Computed values

We ran r2SCAN+rVV10 on vanadium on W's site in free-standing monolayer 2H-WSe2 (remark: not checked against measurements) and found that its neutral-defect formation energy versus bcc V and bcc W is -0.30 eV.
We ran ωB97M-V/SMD//B3LYP-D4 with no outer waters on [CrO2F2](aq) (tetrahedral coordination, spin singlet) and found that its ε_HOMO is -12.575 eV, its E(LUMO) (may correspond to a diffuse state) is -2.466 eV, its solvation energy from a continuum solvent model is -11.0 kJ mol⁻¹ and its total dipole moment is 0.34 D.
When interstitial O in α-Al2O3 (R-3c) (charge 0, C2 symmetry, atom: the defect's O, with 1 O and 3 Al as neighbours) is calculated with DFT (r2SCAN), the highest local vibrational mode (LVM) frequency with only this atom allowed to move is 751 cm^-1, the single-atom vibrational frequency along the axis of intermediate stiffness with all other atoms frozen is 530 cm^-1 and the lowest vibrational wavenumber from the single-atom partial Hessian (all other atoms frozen) is 429 cm^-1.
When TiO2 (rutile phase, 8-f.u. supercell, 4 Ti replaced with Si) (1 SQS, zero stress, SG Cm, ideal rutile axes a ≤ b, single domain, 0 K, const. strain) is calculated with DFT (LDA) (remark: the same calculation in r2SCAN+rVV10 missed its lab check; the cell is polar, so this may be a frozen ferroelectric's response; undoped rutile TiO2 comes out much too soft), the differential permittivity along b averaged over fields from −1 to +1 MV/cm is 32.1, the induced polarization along b at 1 MV/cm (stiffer sense) is 2.73 μC/cm², the stored energy density at 1 MV/cm along the b axis for the stiffer field polarity is 1.36 J/cm³, the induced polarization along b at 1 MV/cm for the field polarity with the larger response is 2.77 μC/cm² and the energy stored per unit volume in a 1 MV/cm field along the softer of the ±b directions is 1.38 J/cm³.